HISS run on tetragonal Mg4Sc6HfZr (I4/mmm), -1% biaxial strain in the (001) plane finished: density of states within about 0.4 eV of the Fermi level = 0.667 states/eV per atom, energy relative to the unstrained cell = 0.829 meV/atom, mean in-plane stress, positive in tension = -0.544 GPa
HSEsol run on Ca2NiN2 (I4/mmm), +3.6% shear strain between [001] and [110] finished: net magnetic moment = 0.00 μB per atom